{"compound": "(2×2)-O/Ru(0001) (0.25 ML, hcp hollow)", "system": "surface Ru atom (bonded to 9 Ru, and to Cl of the adsorbate; 1.2 Å below the adsorbate-free surface's top heavy atom; one of 5 alike) beside reacted TiCl4 (split into Cl3Ti (on O and Ru) and Cl (on Ru)), coverage = 0.99/nm2", "method": "r2SCAN+rVV10", "remark": "other products may be lower", "shortest Ru–Ru bond length [Å]": 2.58, "upper end of the Ru–Ru bond-length range [Å]": 2.72, "Ru–Cl(ads) bond length [Å]": 2.43}